Computed values

diamond cubic Si in Fd-3m, interstitial Cd, charge +1, spin 1/2, about Td symmetry, nucleus: Si with 4 Si at 2.35 to 2.36 Å, 4.55 Å from the atom with the most spin, mean of 12 alike
functional: PBEsol on HSE06 geometries
remark: this charge is never the stable one; probably depends on the cell's size
Voronoi spin population of the atom: 0.010 electrons